First-principles data

B3LYP-D4/C-PCM predicts that the second transition state in the aqueous cleavage of the Ge-F bond of Ge(OH)3-F by H3PO4 (3 further explicit waters, etchant at 1 mol/L, associative path; at this point: Ge-F breaks and H transfer) has a Ge–F_LG distance (LG: leaving group) of 2.468 Å and an unsigned wavenumber of the imaginary mode of 142 cm⁻¹.